We ran G0W0@ωB97X-D3(BJ)//ωB97X-D3(BJ) on gaseous RuBr(CO)4 (name: bromotetracarbonylruthenium) (remark: not checked against measurements) and found that its IE of occupied level 7, numbered from the top with degenerate levels merged is 10.7 eV, its IE of occupied level 8, numbered from the top with degenerate levels merged is 10.7 eV, its IE of occupied level 9, numbered from the top with degenerate levels merged is 11.2 eV, its IE of occupied level 10, numbered from the top with degenerate levels merged is 11.2 eV, its IE of occupied level 11, numbered from the top with degenerate levels merged is 15.2 eV and its IE of occupied level 12, numbered from the top with degenerate levels merged is 16.2 eV.
When gaseous GaMe(iBu) (name: isobutyl(methyl)gallium) is calculated with G0W0@ωB97X-D3(BJ)//ωB97X-D3(BJ) (remark: not checked against measurements), the IE of occupied level 7, numbered from the top with degenerate levels merged is 13.0 eV, the IE of occupied level 8, numbered from the top with degenerate levels merged is 13.7 eV, the IE of occupied level 9, numbered from the top with degenerate levels merged is 14.9 eV, the IE of occupied level 10, numbered from the top with degenerate levels merged is 15.8 eV, the IE of occupied level 11, numbered from the top with degenerate levels merged is 18.5 eV and the IE of occupied level 12, numbered from the top with degenerate levels merged is 21.5 eV.
We ran G0W0@ωB97X-D3(BJ)//ωB97X-D3(BJ) on gaseous ZrCl3(StBu) (name: (tert-butanethiolato)trichlorozirconium) (remark: not checked against measurements) and found that its IE of occupied level 7, numbered from the top with degenerate levels merged is 12.6 eV, its IE of occupied level 8, numbered from the top with degenerate levels merged is 12.6 eV, its IE of occupied level 9, numbered from the top with degenerate levels merged is 13.0 eV, its IE of occupied level 10, numbered from the top with degenerate levels merged is 13.3 eV, its IE of occupied level 11, numbered from the top with degenerate levels merged is 13.7 eV and its IE of occupied level 12, numbered from the top with degenerate levels merged is 14.5 eV.
When gaseous SeCl2 (name: selenium dichloride) is calculated with G0W0@ωB97X-D3(BJ)//ωB97X-D3(BJ) (remark: not checked against measurements), the IE of occupied level 7, numbered from the top with degenerate levels merged is 21.5 eV, the IE of occupied level 8, numbered from the top with degenerate levels merged is 25.7 eV and the IE of occupied level 9, numbered from the top with degenerate levels merged is 27.2 eV.
When gaseous VCl3(NHMe) (name: trichloro(methylamido)vanadium) is calculated with G0W0@ωB97X-D3(BJ)//ωB97X-D3(BJ) (remark: not checked against measurements), the IE of occupied level 7, numbered from the top with degenerate levels merged is 12.3 eV, the IE of occupied level 8, numbered from the top with degenerate levels merged is 12.5 eV, the IE of occupied level 9, numbered from the top with degenerate levels merged is 12.6 eV, the IE of occupied level 10, numbered from the top with degenerate levels merged is 12.6 eV, the IE of occupied level 11, numbered from the top with degenerate levels merged is 12.9 eV and the IE of occupied level 12, numbered from the top with degenerate levels merged is 13.4 eV.
We ran G0W0@ωB97X-D3(BJ)//ωB97X-D3(BJ) on gaseous Te(OMe) (name: methoxotellurium) (remark: not checked against measurements) and found that its IE of occupied level 7, numbered from the top with degenerate levels merged is 15.8 eV, its IE of occupied level 8, numbered from the top with degenerate levels merged is 18.9 eV, its IE of occupied level 9, numbered from the top with degenerate levels merged is 19.7 eV, its IE of occupied level 10, numbered from the top with degenerate levels merged is 22.6 eV and its IE of occupied level 11, numbered from the top with degenerate levels merged is 31.0 eV.
We ran G0W0@ωB97X-D3(BJ)//ωB97X-D3(BJ) on gaseous Si2Br6 (name: hexabromodisilane) and found that its IE of occupied level 7, numbered from the top with degenerate levels merged is 13.8 eV, its IE of occupied level 8, numbered from the top with degenerate levels merged is 14.0 eV, its IE of occupied level 9, numbered from the top with degenerate levels merged is 16.6 eV and its IE of occupied level 10, numbered from the top with degenerate levels merged is 18.2 eV.
When gaseous TiFCl (name: chlorofluorotitanium) is calculated with G0W0@ωB97X-D3(BJ)//ωB97X-D3(BJ) (remark: not checked against measurements), the IE of occupied level 7, numbered from the top with degenerate levels merged is 15.2 eV, the IE of occupied level 8, numbered from the top with degenerate levels merged is 24.1 eV and the IE of occupied level 9, numbered from the top with degenerate levels merged is 35.2 eV.
When gaseous WO(NH2) (name: amidooxotungsten) is calculated with G0W0@ωB97X-D3(BJ)//ωB97X-D3(BJ) (remark: not checked against measurements), the IE of occupied level 7, numbered from the top with degenerate levels merged is 12.0 eV, the IE of occupied level 8, numbered from the top with degenerate levels merged is 12.4 eV, the IE of occupied level 9, numbered from the top with degenerate levels merged is 12.5 eV, the IE of occupied level 10, numbered from the top with degenerate levels merged is 14.8 eV, the IE of occupied level 11, numbered from the top with degenerate levels merged is 17.1 eV and the IE of occupied level 12, numbered from the top with degenerate levels merged is 26.6 eV.
We ran G0W0@ωB97X-D3(BJ)//ωB97X-D3(BJ) on gaseous NiCl2(NH3) (name: amminedichloronickel) (remark: not checked against measurements) and found that its IE of occupied level 7, numbered from the top with degenerate levels merged is 11.3 eV, its IE of occupied level 8, numbered from the top with degenerate levels merged is 11.4 eV, its IE of occupied level 9, numbered from the top with degenerate levels merged is 11.6 eV, its IE of occupied level 10, numbered from the top with degenerate levels merged is 11.7 eV, its IE of occupied level 11, numbered from the top with degenerate levels merged is 11.9 eV and its IE of occupied level 12, numbered from the top with degenerate levels merged is 11.9 eV.
We ran G0W0@ωB97X-D3(BJ)//ωB97X-D3(BJ) on gaseous InMe(tBu) (name: (tert-butyl)(methyl)indium) (remark: not checked against measurements) and found that its IE of occupied level 7, numbered from the top with degenerate levels merged is 13.1 eV, its IE of occupied level 8, numbered from the top with degenerate levels merged is 13.5 eV, its IE of occupied level 9, numbered from the top with degenerate levels merged is 13.7 eV, its IE of occupied level 10, numbered from the top with degenerate levels merged is 14.9 eV, its IE of occupied level 11, numbered from the top with degenerate levels merged is 15.4 eV and its IE of occupied level 12, numbered from the top with degenerate levels merged is 17.7 eV.
When gaseous Ge(NH2)3 (name: triamidogermanium) is calculated with G0W0@ωB97X-D3(BJ)//ωB97X-D3(BJ) (remark: not checked against measurements), the IE of occupied level 7, numbered from the top with degenerate levels merged is 16.2 eV, the IE of occupied level 8, numbered from the top with degenerate levels merged is 16.4 eV, the IE of occupied level 9, numbered from the top with degenerate levels merged is 17.3 eV, the IE of occupied level 10, numbered from the top with degenerate levels merged is 26.0 eV and the IE of occupied level 11, numbered from the top with degenerate levels merged is 26.8 eV.
We ran G0W0@ωB97X-D3(BJ)//ωB97X-D3(BJ) on gaseous SiCl3(OCH2CF3) (name: trichloro(2,2,2-trifluoroethoxy)silane) and found that its IE of occupied level 7, numbered from the top with degenerate levels merged is 13.6 eV, its IE of occupied level 8, numbered from the top with degenerate levels merged is 14.7 eV, its IE of occupied level 9, numbered from the top with degenerate levels merged is 15.4 eV, its IE of occupied level 10, numbered from the top with degenerate levels merged is 15.5 eV, its IE of occupied level 11, numbered from the top with degenerate levels merged is 15.7 eV and its IE of occupied level 12, numbered from the top with degenerate levels merged is 15.8 eV.
When gaseous SiCl2 (name: silicon dichloride) is calculated with G0W0@ωB97X-D3(BJ)//ωB97X-D3(BJ) (remark: not checked against measurements), the IE of occupied level 7, numbered from the top with degenerate levels merged is 25.2 eV and the IE of occupied level 8, numbered from the top with degenerate levels merged is 26.0 eV.
We ran G0W0@ωB97X-D3(BJ)//ωB97X-D3(BJ) on gaseous W(CF3)F5 (name: pentafluoro(trifluoromethyl)tungsten) (remark: not checked against measurements) and found that its IE of occupied level 7, numbered from the top with degenerate levels merged is 17.4 eV, its IE of occupied level 8, numbered from the top with degenerate levels merged is 18.5 eV, its IE of occupied level 9, numbered from the top with degenerate levels merged is 19.1 eV, its IE of occupied level 10, numbered from the top with degenerate levels merged is 20.3 eV, its IE of occupied level 11, numbered from the top with degenerate levels merged is 20.7 eV and its IE of occupied level 12, numbered from the top with degenerate levels merged is 23.9 eV.
When gaseous CuCp(NMe3) (name: (cyclopentadienyl)(trimethylamine)copper) is calculated with G0W0@ωB97X-D3(BJ)//ωB97X-D3(BJ) (remark: not checked against measurements), the IE of occupied level 7, numbered from the top with degenerate levels merged is 12.4 eV, the IE of occupied level 8, numbered from the top with degenerate levels merged is 12.7 eV, the IE of occupied level 9, numbered from the top with degenerate levels merged is 13.8 eV, the IE of occupied level 10, numbered from the top with degenerate levels merged is 14.1 eV, the IE of occupied level 11, numbered from the top with degenerate levels merged is 14.9 eV and the IE of occupied level 12, numbered from the top with degenerate levels merged is 16.4 eV.
When gaseous SnMeBr2 (name: dibromo(methyl)tin) is calculated with G0W0@ωB97X-D3(BJ)//ωB97X-D3(BJ) (remark: not checked against measurements), the IE of occupied level 7, numbered from the top with degenerate levels merged is 11.7 eV, the IE of occupied level 8, numbered from the top with degenerate levels merged is 11.9 eV, the IE of occupied level 9, numbered from the top with degenerate levels merged is 12.1 eV, the IE of occupied level 10, numbered from the top with degenerate levels merged is 12.2 eV, the IE of occupied level 11, numbered from the top with degenerate levels merged is 15.0 eV and the IE of occupied level 12, numbered from the top with degenerate levels merged is 15.4 eV.
We ran G0W0@ωB97X-D3(BJ)//ωB97X-D3(BJ) on gaseous Ir(acac)3 (name: tris(acetylacetonato)iridium) (remark: not checked against measurements) and found that its IE of occupied level 7, numbered from the top with degenerate levels merged is 11.2 eV, its IE of occupied level 8, numbered from the top with degenerate levels merged is 12.1 eV, its IE of occupied level 9, numbered from the top with degenerate levels merged is 12.5 eV, its IE of occupied level 10, numbered from the top with degenerate levels merged is 12.9 eV, its IE of occupied level 11, numbered from the top with degenerate levels merged is 12.9 eV and its IE of occupied level 12, numbered from the top with degenerate levels merged is 13.5 eV.
We ran G0W0@ωB97X-D3(BJ)//ωB97X-D3(BJ) on gaseous MnF (name: manganese monofluoride) (remark: not checked against measurements) and found that its IE of occupied level 7, numbered from the top with degenerate levels merged is 14.6 eV, its IE of occupied level 8, numbered from the top with degenerate levels merged is 15.3 eV and its IE of occupied level 9, numbered from the top with degenerate levels merged is 34.2 eV.
We ran G0W0@ωB97X-D3(BJ)//ωB97X-D3(BJ) on gaseous SF5 (name: sulfur pentafluoride) (remark: not checked against measurements) and found that its IE of occupied level 7, numbered from the top with degenerate levels merged is 18.7 eV, its IE of occupied level 8, numbered from the top with degenerate levels merged is 18.9 eV, its IE of occupied level 9, numbered from the top with degenerate levels merged is 21.0 eV, its IE of occupied level 10, numbered from the top with degenerate levels merged is 21.6 eV, its IE of occupied level 11, numbered from the top with degenerate levels merged is 26.1 eV and its IE of occupied level 12, numbered from the top with degenerate levels merged is 37.9 eV.
We ran G0W0@ωB97X-D3(BJ)//ωB97X-D3(BJ) on gaseous BCl2(dmp) (name: dichloro(3-dimethylaminopropyl)borane) and found that its IE of occupied level 7, numbered from the top with degenerate levels merged is 12.8 eV, its IE of occupied level 8, numbered from the top with degenerate levels merged is 12.8 eV, its IE of occupied level 9, numbered from the top with degenerate levels merged is 13.4 eV, its IE of occupied level 10, numbered from the top with degenerate levels merged is 14.0 eV, its IE of occupied level 11, numbered from the top with degenerate levels merged is 14.3 eV and its IE of occupied level 12, numbered from the top with degenerate levels merged is 15.0 eV.
When gaseous Ta(OH)4 (name: tetrahydroxotantalum) is calculated with G0W0@ωB97X-D3(BJ)//ωB97X-D3(BJ) (remark: not checked against measurements), the IE of occupied level 7, numbered from the top with degenerate levels merged is 13.4 eV, the IE of occupied level 8, numbered from the top with degenerate levels merged is 16.1 eV, the IE of occupied level 9, numbered from the top with degenerate levels merged is 17.5 eV and the IE of occupied level 10, numbered from the top with degenerate levels merged is 30.3 eV.
When gaseous YCp2 (name: bis(cyclopentadienyl)yttrium) is calculated with G0W0@ωB97X-D3(BJ)//ωB97X-D3(BJ) (remark: not checked against measurements), the IE of occupied level 7, numbered from the top with degenerate levels merged is 13.6 eV, the IE of occupied level 8, numbered from the top with degenerate levels merged is 17.4 eV, the IE of occupied level 9, numbered from the top with degenerate levels merged is 17.9 eV, the IE of occupied level 10, numbered from the top with degenerate levels merged is 22.3 eV, the IE of occupied level 11, numbered from the top with degenerate levels merged is 26.5 eV and the IE of occupied level 12, numbered from the top with degenerate levels merged is 31.5 eV.
We ran G0W0@ωB97X-D3(BJ)//ωB97X-D3(BJ) on gaseous IrCl2(NH2) (name: amidodichloroiridium) (remark: not checked against measurements) and found that its IE of occupied level 7, numbered from the top with degenerate levels merged is 12.6 eV, its IE of occupied level 8, numbered from the top with degenerate levels merged is 14.3 eV, its IE of occupied level 9, numbered from the top with degenerate levels merged is 14.3 eV, its IE of occupied level 10, numbered from the top with degenerate levels merged is 16.6 eV, its IE of occupied level 11, numbered from the top with degenerate levels merged is 18.6 eV and its IE of occupied level 12, numbered from the top with degenerate levels merged is 24.8 eV.